Crystal; Space group; Method; Result
C19H14FN3O3; P-1; r2SCAN+rVV10; "d_NN(H–N) 1.02 Å; d_NN(C–H) 1.08 Å; d_NN(C–N) 1.16 Å; d_NN(O–N) 1.25 Å; C–C nearest-neighbor distance 1.35 Å; d_NN(C–O) 1.35 Å"
ZrNb3(PO4)6; R3, no. 146; r²SCAN; "d_NN(P–O) 1.51 Å; d_NN(Nb–O) 1.95 Å; d_NN(Zr–O) 2.06 Å"
C14H10CdN12S2; C2/c; r2SCAN+rVV10; "d_NN(C–H) 1.08 Å; d_NN(C–N) 1.17 Å; d_NN(C–S) 1.63 Å; d_NN(Cd–N) 2.29 Å"
intermetallic Y3Ir7Zn2; R-3m, no. 166; r²SCAN; "d_NN(Ir–Zn) 2.56 Å; Ir–Ir nearest-neighbor distance 2.61 Å; d_NN(Y–Ir) 3.05 Å; d_NN(Y–Zn) 3.10 Å"
Fr2AmF6 (francium americium fluoride); P-3m1, no. 164; r²SCAN; "d_NN(Am–F) 2.15 Å; d_NN(Fr–F) 3.15 Å"
NaVMo2O8 (sodium vanadium molybdenum oxide); C2/m, no. 12; r2SCAN+U; "d_NN(Mo–O) 1.71 Å; d_NN(V–O) 1.99 Å; d_NN(Na–O) 2.43 Å"
intermetallic Ba3Ga5; Cmcm, no. 63; r²SCAN; "Ga–Ga nearest-neighbor distance 2.64 Å; d_NN(Ba–Ga) 3.41 Å"
superfluorous phase B (Mg10Si3O14F4); -; r²SCAN; "d_NN(Si–O) 1.61 Å; d_NN(Mg–F) 1.94 Å; d_NN(Mg–O) 2.03 Å"
La2Rh5InB2 (lanthanum rhodium indium boride); P4/mbm, no. 127; r²SCAN; "d_NN(Rh–B) 2.25 Å; d_NN(La–B) 2.84 Å; d_NN(Rh–In) 2.89 Å"
C14H12N6S2; P-1, no. 2; r2SCAN+rVV10; "d_NN(H–N) 1.05 Å; d_NN(C–H) 1.08 Å; d_NN(C–N) 1.29 Å; C–C nearest-neighbor distance 1.39 Å; d_NN(C–S) 1.73 Å"
TaCoB (tantalum cobalt boride); Pnma, no. 62; r²SCAN; "d_NN(Co–B) 2.11 Å; d_NN(Ta–B) 2.42 Å"
Na2CuHgCl6 (sodium copper mercury chloride); P1, no. 1; r2SCAN+rVV10; "d_NN(Cu–Cl) 2.28 Å; d_NN(Hg–Cl) 2.38 Å; d_NN(Na–Cl) 2.68 Å"
Mg8Pt6Sb (magnesium platinum antimonide); R-3, no. 148; r²SCAN; "d_NN(Mg–Pt) 2.69 Å; d_NN(Pt–Sb) 2.72 Å"
CsIr(PO4)2; C2/m, no. 12; r²SCAN; "d_NN(P–O) 1.48 Å; d_NN(Ir–O) 1.95 Å; d_NN(Cs–O) 3.11 Å"
LaZn2Ga4; Cmmm; r²SCAN; "Zn–Zn nearest-neighbor distance 2.40 Å; d_NN(Zn–Ga) 2.58 Å; d_NN(La–Ga) 3.26 Å"
Pd2AgS (palladium silver sulfide); P2_1/c, no. 14; r²SCAN; "d_NN(Pd–S) 2.30 Å; d_NN(Pd–Ag) 2.80 Å"